Simulation summary

With GGA-PBE, we obtain for a 2D form of CaHBr [P4/nmm] (1 layer) an ionization potential of 7.0 eV. With SevenNet-l3i5 (machine-learned potential), we obtain for Ag$_{6}$AsPO$_{8}$ [P23] a volume of 15 Å³/atom. With LDA, we obtain for InGaScSb$_{3}$ [I4mm] a density of states within about 0.4 eV of the Fermi level of 0.472 states/eV per atom. Calculations on TaNbP2 [P-6m2] with GGA-PBEsol yield a density of states within about 0.2 eV of the Fermi level of 0.170 states/eV per atom and a mean Fermi velocity of 3.719 10⁵ m/s. With r2SCAN+rVV10, we obtain for a 2D form of Ga$_{4}$SeS$_{3}$ [Cm] (2 layers) an electron effective mass of 0.24 m_e. With r²SCAN, we obtain for diamond-cubic Ge [Fd-3m] a highest zone-centre vibration of the computed cell of 300.5 cm⁻¹. Calculations on the (11-20) surface of MgZnSe2 [P3m1] (8.2 Å film) with AM05 yield a surface energy of 0.4 J/m2. With GGA-PBEsol, we obtain for the (100) face of K$_{2}$MgCl$_{4}$ [I4/mmm] (9.8 Å film) a surface energy of 0.2 J/m2.